Computed values

At the hybrid DFT (HSE06) level, interstitial H near the HfO2/Ge(001) interface (1.2 Å into the Ge from interface 2, the lower (001) face of Ge against HfO2, bonded to 1 O at charge +1, bonded to 1 O at charge -1) (remark: one site in one model; one charge is only metastable; includes a wider rearrangement of the stack; its depth differs with its charge; this method missed its lab check; includes rebonding) shows a vertical (Franck–Condon) transition level from charge state 0 to +1, above EV of Ge of 0.01 eV, a reorganization energy in the final charge state, q = 0 → +1 of 0.94 eV and a ΔQ (+1/0) of 24.2 amu^½ Å.